- trigonal C6 Nb5 Si2 Ta3 in P3m1: PET-OMAD-S (machine-learned potential) shear modulus (Hill average) 124.9 GPa, Young's modulus (Hill average) 317.9 GPa, elastic constant C11 363.5 GPa, elastic constant C12 142.7 GPa, elastic constant C13 186.2 GPa, elastic constant C33 343.5 GPa
- AgHg2GaS2Se2 in Cm: SevenNet-0 (machine-learned potential) shear modulus (Hill average) 7.56 GPa, Young's modulus (Hill average) 20.22 GPa, Poisson's ratio (Hill average) 0.338, longitudinal speed of sound in a polycrystal 2.239 km/s, transverse speed of sound in a polycrystal 1.109 km/s, elastic Debye temperature 123.5 K